DFT results

compound  case  method  remark  result
amorphous InGaZnO$_{4}$ with a low mass density of 4.75 g cm⁻³  O atom (bonded to 4 Zn at 1.84 to 2.08 Å), quenched structure 3, no defects  LAK on r2SCAN geometries  such values missed their lab check; a learned potential made the glass  quadrupole coupling C_Q of ¹⁷O 2.24 MHz
alpha-quartz SiO$_{2}$  boron–fluorine defect pair (B$_{Si}$–F$_{i}$), charge -1, spin 1/2, about C1 symmetry, nucleus: O with 2 Si at 1.66 to 1.84 Å, part of the defect and with the most spin  DD-PBE0 on HSE06 geometries  the sign means little, as η is near 1  quadrupole coupling eQVzz/h of ¹⁷O -8.23 MHz